Simulation summary

β-gallia (C2/m, monoclinic), Ag_Ga defect, 6-fold O-coordinated Ga site, mean distance 2.00 Å, total magnetic moment 2 μB for q = 0 and 1 μB for q = -1 / DD-r2SCAN + one-dimensional multiphonon theory with HSE06 coupling (remark: from an extrapolated curve; depends on where the coupling is taken; such values missed their lab check badly, and real capture can be far faster) / direct multiphonon electron capture cross-section at 300 K, charge state 0 2e-21 cm²
5-layer stack of WSe2 in AbA CaC BcB CbC BcB stacking, registry given bottom first, anions in caps / r2SCAN+rVV10 (remark: not checked against measurements) / E_CBM(0.53 Γ→K) − E_vac (top side) -3.827 eV / contribution of layer 1 from the bottom to the conduction band minimum 2 % / contribution of layer 2 from the bottom to the conduction band minimum 12 % / contribution of layer 3 from the bottom to the conduction band minimum 34 % / contribution of layer 4 from the bottom to the conduction band minimum 37 % / contribution of layer 5 from the bottom to the conduction band minimum 15 %